Computed values

cubic Li2PdGa [F-43m] by DFT (PBE) => formation energy -0.54 eV per atom
orthorhombic KMnO2 [Cmcm] by r2SCAN+U+rVV10 => net magnetic moment 0.00 μB per atom